According to DFT (r2SCAN), a random substitutional alloy of (Lu$_{0.35}$Sc$_{0.65}$)$_{2}$Si$_{2}$O$_{7}$ (space group C2/m) has a volume of 11.8 A^3/atom.